At the DFT-LDA level, Fe₂CoAl₂Ga₂ (Fmmm) ((1,1) superlattice) (remark: doubtful: the average over energy may be far from the value at the Fermi level itself, and can even change the other way) shows an average DOS within approximately ±0.4 eV of the Fermi level of 0.659 states/eV per atom. At the r2SCAN meta-GGA level, Hf₂GaC (R3m) shows an E_f of -0.84 eV/atom. According to DFT (PBEsol), Zr₈Rh₂CuAg (Pmmm) ((1,1) superlattice) has an E_f of -0.35 eV/atom. At the r2SCAN meta-GGA level, AgAuGeO2 (C2/c) (remark: doubtful) shows a hole effective mass (harmonic mean over directions) of 0.471 m_e. At the DFT (PBEsol) level, Fe₂SiSe (Cmcm) shows an average DOS within approximately ±0.4 eV of the Fermi level of 0.894 states/eV per atom, a degree of spin polarisation around EF of -28.97 % and a maximum local spin moment of 1.204 Bohr magnetons. According to DFT (PBEsol), MnAl₂Ga (P6₃/mmc) has an average DOS within approximately ±0.4 eV of the Fermi level of 0.770 states/eV per atom, a degree of spin polarisation around EF of -52.88 % and a maximum local spin moment of 1.119 Bohr magnetons. At the PBEsol+DMFT level, a sheet of Mn2Ga2Se5 (two layers, parallel, Se over Ga) shows a maximum dynamically screened moment of a d shell in the paramagnetic state of 4.481 Bohr magnetons and a highest instantaneous on-site magnetic moment of the d electrons of 4.526 Bohr magnetons. At the MN15 level, InAl2GaP2Sb2 (P1) shows a calculated Eg of 2.82 eV. At the PET-OMAD-S (machine-learned potential) level, Sc₃Hf (P2₁/m) shows a volume of 22.9 Å³ per atom. According to r2SCAN-L, ZrNiAuAl (P-3m1) has an average DOS within approximately ±0.4 eV of the Fermi level of 0.495 states/eV per atom. According to optPBE-vdW, DyCuOTe (P4/nmm) (remark: doubtful: it includes the strain energy of another functional's geometry) has an E_f of -1.84 eV/atom. According to HSE06 hybrid DFT, B1 PbSe has a calculated Eg of 0.73 eV. Experiment gives it a band gap of 0.26 eV (NaCl type, at L). According to DFT-LDA, Pd₂AgAl (P4/mmm) has an average DOS within approximately ±0.4 eV of the Fermi level of 0.296 states/eV per atom. At the vdW-DF3-opt1 level, ScNbN2 (R3m) (remark: doubtful: it includes the strain energy of another functional's geometry) shows an E_f of -1.86 eV/atom. According to DFT-LDA, ordered Cd₀.₅Zn₀.₅S (R3m) has an average electron effective mass of 0.14 m_e. According to r2SCAN meta-GGA, NdReGe (P4/nmm) (remark: doubtful) has an average DOS within approximately ±0.4 eV of the Fermi level of 1.571 states/eV per atom.